DFT (LDA) run on Ga1 Sb1 (remark: doubtful: the gap is so narrow that the bands may be crossed or inverted) finished: calculated E_g^dir = 0.043 eV [experiment: band gap 0.67 eV (298 K)]
r²SCAN+D3(BJ) run on orthorhombic K2 P2 Si1 (Ibam) finished: heat of formation = -0.63 eV atom⁻¹
DFT (LDA) run on YHfN2 (R-3m) finished: heat of formation = -2.22 eV atom⁻¹
DFT (PBEsol) run on hexagonal Ge2 Ni3 Pd3 Si1 (P-62m) finished: density of electronic states g(E) within roughly 0.2 eV on either side of the Fermi level = 0.277 states/eV per atom, isotropic shear modulus μ (Hill approximation) = 61.70 GPa, VRH Young's modulus = 167.5 GPa, c11 = 267.8 GPa, c12 = 143.3 GPa, c13 = 178.2 GPa
DFT (r2SCAN) run on orthorhombic O8 Pb1 Si2 Sn1 (Cmm2) finished: mass density = 6.916 g cm⁻³, average nearest-neighbour interatomic distance = 1.837 angstrom, unit-cell edge length a = 6.332 angstrom, unit-cell edge length b = 6.419 angstrom, cell length c = 6.026 angstrom, ⟨d_NN⟩ (Pb site, 6-fold coordination) = 2.119 angstrom
BLYP run on wurtzite-derived Mg2SbN3 (Cmc21) finished: calculated VBM–CBM gap = 1.75 eV
DSH run on tetragonal Cl4 In1 Na1 (I-4) finished: calculated VBM–CBM gap = 7.74 eV
DFT (PBEsol) run on A15 W, uniaxial strain ε = -0.5% along [110] finished: calculated VBM–CBM gap = 0.00 eV [experiment: unstrained W (β, Pm-3n): band gap 0 eV (a metal, no gap)]